r²SCAN predicts that amorphous Hf52Sc48 oxynitride with 29% N (remark: a learned potential made the glass) has a static k value of 23.3.

r²SCAN predicts that Si–Ca–O–N glass (30.1 at.% Si, 7.1 at.% Ca, 54 at.% O and 8.8 at.% N) (remark: a learned potential made the glass) has a static k value of 6.08.

r²SCAN gives amorphous Al79Si13Lu8 oxide (remark: a learned potential made the glass) a static k value of 8.72.

r²SCAN gives amorphous Zn54In34Si12 oxide (remark: a learned potential made the glass) a static k value of 12.3.

r²SCAN gives Al–Si–Ti–Hf–O glass (27.3 at.% Al, 4.9 at.% Si, 3 at.% Ti, 2.7 at.% Hf and 62.1 at.% O) (remark: a learned potential made the glass) a static k value of 9.46.

r²SCAN gives amorphous Si23Te51Se26 (remark: a learned potential made the glass) a static k value of 11.8.

r²SCAN predicts that GeAsSbSe glass (atomic ratio Ge:As:Sb:Se = 21:28:21:30) (remark: a learned potential made the glass) has a static k value of 20.6.

r²SCAN predicts that Hf–Si–Al–Zr–O glass (18.8 at.% Hf, 5.5 at.% Si, 5.1 at.% Al, 4.8 at.% Zr and 65.8 at.% O) (remark: a learned potential made the glass) has a static k value of 14.9.

r²SCAN predicts that Ti–Al–Ta–O glass (23.6 at.% Ti, 7.9 at.% Al, 2.7 at.% Ta and 65.8 at.% O) (remark: a learned potential made the glass) has a static k value of 22.6.

r²SCAN predicts that Zr–La–Si–Ba–O glass (16.8 at.% Zr, 7.7 at.% La, 6.2 at.% Si, 5.9 at.% Ba and 63.4 at.% O) (remark: a learned potential made the glass) has a static k value of 18.0.

r²SCAN gives amorphous Si72B11Al10La7 oxynitride with 38% N (remark: a learned potential made the glass) a static k value of 7.24.

r²SCAN predicts that Ta–Ti–O glass (15.4 at.% Ta, 15.4 at.% Ti and 69.2 at.% O) (remark: a learned potential made the glass) has a static k value of 24.9.

r²SCAN gives amorphous As50Ge16Te34 (remark: a learned potential made the glass) a static k value of 21.4.

r²SCAN gives SiAsSbSe glass (atomic ratio Si:As:Sb:Se = 24:15:10:51) (remark: a learned potential made the glass) a static k value of 8.43.

r²SCAN gives La–Ti–Al–O glass (19.4 at.% La, 10.2 at.% Ti, 8.3 at.% Al and 62 at.% O) (remark: a learned potential made the glass) a static k value of 20.1.

r²SCAN gives amorphous Zr58Y42 oxynitride with 42% N (remark: a learned potential made the glass) a static k value of 23.9.

r²SCAN gives amorphous Si84Na16 oxide (remark: a learned potential made the glass) a static k value of 4.30.

r²SCAN predicts that SiC:H glass (39 at.% Si, 31 at.% C and 30 at.% H, 1.987 g/cc) (remark: a learned potential made the glass) has a static k value of 6.79.

r²SCAN gives Hf–Al–Zr–O–N glass (28.8 at.% Hf, 4 at.% Al, 3.2 at.% Zr, 51.8 at.% O and 12.2 at.% N) (remark: a learned potential made the glass) a static k value of 19.9.

r²SCAN gives Si–Al–Ba–O glass (21.8 at.% Si, 8.9 at.% Al, 6.3 at.% Ba and 63.1 at.% O) (remark: a learned potential made the glass) a static k value of 7.03.

r²SCAN gives Zr–Ti–Al–Hf–O glass (24 at.% Zr, 4.7 at.% Ti, 3 at.% Al, 2 at.% Hf and 66.2 at.% O) (remark: a learned potential made the glass) a static k value of 24.0.

r²SCAN gives Al–Ba–O glass (34 at.% Al, 7.5 at.% Ba and 58.5 at.% O) (remark: a learned potential made the glass) a static k value of 10.5.

r²SCAN predicts that Si–B–O–N glass (32.5 at.% Si, 8.1 at.% B, 23.8 at.% O and 35.6 at.% N) (remark: a learned potential made the glass) has a static k value of 6.38.

r²SCAN predicts that Si–Y–O–N glass (23.5 at.% Si, 15.1 at.% Y, 44.8 at.% O and 16.6 at.% N) (remark: a learned potential made the glass) has a static k value of 10.5.